Calculated properties

crystal; space group; functional; lowest bright exciton energy (incl. any SOC shift) [eV]
(C5H6N5)2Cl2·H2O; P2/c, #13; derived from HSE06+D3, and from the Bethe-Salpeter equation (on r²SCAN's bands, from G0W0's gap), with any spin-orbit correction; 4.48
elpasolite K2LiAlF6; -; derived from the Bethe-Salpeter equation (on r²SCAN's bands, from G0W0's gap), with any spin-orbit correction; 11.83